DFT results

Ca6Si2SO in C2/m by r2SCAN (remark: doubtful: the cell and its end members may not have kept one structure) => energy of mixing from Ca3SiO and Ca3SiS in the Imma structure 38.18 meV/atom
VPd in P4/nmm, (001) surface, 5.9 Å film by HISS (remark: doubtful) => density of states within about 0.2 eV of the Fermi level 0.850 states/eV per atom